Calculated properties

beta-Rb2C2O4 | DFT-r2SCAN | mean phonon frequency (Rb): 84 cm-1 | mean phonon frequency (C): 938 cm-1 | mean phonon frequency (O): 463 cm-1
NaCrF6 (Pnma) | r2SCAN+U | rms displacement along one axis at 298 K (Na): 0.146 Å | rms displacement along one axis at 298 K (Cr): 0.125 Å | rms displacement along one axis at 298 K (F): 0.175 Å